Compound  System  Method  Remark  Result
solid Nb(C5H15N2Si)2(NHtBu)(NtBu) (C5H15N2Si has SMILES CN(C)[N-][Si](C)(C)C)  type: molecular crystal, space group: P21/c, Z (primitive): 4, model: ordered (actual crystal disordered)  PBE0-D4//rev-vdW-DF2  the same calculation in rev-vdW-DF2 missed its lab check on differences between like compounds  static-lattice sublimation energy 107.8 kJ mol⁻¹; ΔH_sub(298 K) estimated as ΔE_static − 2RT 102.9 kJ mol⁻¹; D4 London dispersion contribution to the sublimation energy (no vibrations) 130.8 kJ mol⁻¹
sublimation reaction 2 MoOF4(s) → Mo2F8O2(g)  chain-like P21/c structure with a 8-formula-unit primitive cell  r2SCAN+rVV10//rev-vdW-DF2  the same calculation in rev-vdW-DF2 missed its lab check on differences between like compounds  static-lattice sublimation energy 98.2 kJ mol⁻¹; sublimation enthalpy ΔH_sub at 298 K 93.3 kJ mol⁻¹